Computed values

Task: estimate the PBEsol on HSE06 geometries result for a substitutional Pd impurity at the Si site in zinc blende Si0.5Ge0.5 (an ordered alloy, charge -1, spin 1/2, about C1 symmetry, nucleus: Pd with 4 Ge at 2.39 to 2.42 Å, part of the defect and with the most spin) (remark: transition-metal guests' couplings missed their lab check; not the lowest state that a search found; the ground state is unsure; sensitive to the k-mesh; the orbital term is left out, and may be large).
Answer: isotropic ¹⁰⁵Pd hyperfine coupling a 0.05 MHz and Pd-105 anisotropic hf coupling b (A_parallel = a_iso + 2b) -9.33 MHz